Simulation summary

DFT (PBE) gives AgAl<sub>4</sub>Cu<sub>11</sub> in P-4m2, tetragonal ((001) in-plane biaxial strain of +1.5%, no out-of-plane cell relaxation) a density of states within about 0.4 eV of the Fermi energy of 0.312 states/eV per atom and a half-trace of the in-plane stress tensor (compression negative) of 3.780 GPa.

DFT (PBEsol) predicts that ordered Ge<sub>0.5</sub>Si<sub>2.5</sub>N<sub>4</sub> in I-4, tetragonal ((001)-plane biaxial strain: +1.6%) has a CBM effective mass of 0.62 m_0.